Crystal & Case & Theory & Remark & Bonded Ru–O distance [Å] & Lower end of the Ru–Ru bond-length range [Å] & Largest bond length d(Ru–Ru) [Å] & Bond length between surface Ru and adsorbate Mo [Å] \\
\hline
Ru(0001)-(2×2) with 0.25 ML of O in hcp sites & surface Ru atom (bonded to O and 9 Ru, and to Mo of the adsorbate; 1.1 Å below the adsorbate-free surface's top heavy atom) beside reacted MoOCl4 (split into Cl3MoO (on O and Ru) and Cl (on Ru)), surface concentration Γ = 0.99 nm⁻² & r2SCAN+rVV10 & other products may be lower & 2.06 & 2.58 & 2.84 & 2.48 \\